Task: estimate the rev-vdW-DF2 result for N2H4 adsorbed on Rh(111) precovered with 2.5 Me-amd per nm² (1.57 nm² cell, Me-amd: N,N'-dimethylacetamidinate).
Answer: d_min(N–Rh), adsorbate N to surface Rh 2.11 Å, longest N-H bond length in the adsorbate 1.04 Å and N–N bond distance in the adsorbate 1.45 Å